formula & symmetry & theory & result \\
\hline
monoclinic MgPu2I6 & C2/m, no. 12 & r2SCAN+rVV10 & electron effective mass along [010] 4.8 m0; electron effective mass at 26° from [101] 8.1 m0 \\
Li2Cu2TiS4 & I-42m & r²SCAN & valence-band separation E_v1 − E_v2 0.22 eV \\
tetragonal Ta2Ni9Ge & P4/mmm, no. 123 & r²SCAN & average atomic basin volume of tantalum from Bader analysis 12.3 Å3; average atomic basin volume of nickel from Bader analysis 11.4 Å3; average atomic basin volume of germanium from Bader analysis 13.3 Å3 \\
triclinic C9H10NO12Pr & P-1, no. 2 & r2SCAN+rVV10 & effective mass of electrons 6.10 m0 \\
orthorhombic lutetium sulfide (Lu2S3) & Pnma, no. 62 & r²SCAN & electron effective mass along [010] 0.34 m0; effective electron mass in the c direction 0.49 m0; electron mass parallel to the a-axis 0.56 m0 \\
cubic Sc2RhGa & Fm-3m, no. 225 & r²SCAN & L* (CIELAB colour) 60; CIELAB a* (+ red, − green) 10; CIE b* -14; CIELAB chroma C* 18 \\
trigonal Bi3SCl7 & P3m1, no. 156 & r2SCAN+rVV10 & effective mass of electrons 0.59 m0 \\
tetragonal Sc5GaSb2 & I4/mcm, no. 140 & r²SCAN & J_s 0.27 T; spin polarization at the Fermi level 18 % \\
orthorhombic Gd2Co2Hg & Cmmm, no. 65 & r²SCAN & site-resolved magnetic moment (Gd) 7.26 μ_B; site-resolved magnetic moment (Co) -1.56 μ_B; site-resolved magnetic moment (Hg) 0.03 μ_B \\
monoclinic Sr3Mg7Pd4 & C2/m, no. 12 & r²SCAN & unscreened free-electron (Drude) plasma energy 4.09 eV; minimum principal-axis bare plasma energy ħω_p,min 3.63 eV; ħω of the lowest plasmon 7.80 eV; −ε′/ε″ (633 nm) 1.4; total solar absorptance of an opaque surface 26 %; T_lum (film thickness 10 nm) 42 % \\
orthorhombic Sr2YInS5 & Cmc2_1, no. 36 & r2SCAN + SOC & SOC-induced valence-band spin splitting 9 meV; spin-splitting coefficient α_VB 0.17 eV Å; spin splitting of the conduction band 0.00 meV \\
rhombohedral Sc4Ru2PdIn & R-3m, no. 166 & r²SCAN & nearest-neighbour bond length d(Sc–Pd) 2.74 Å; nearest-neighbour bond length d(Sc–Ru) 2.80 Å; nearest-neighbour bond length d(Sc–In) 2.90 Å \\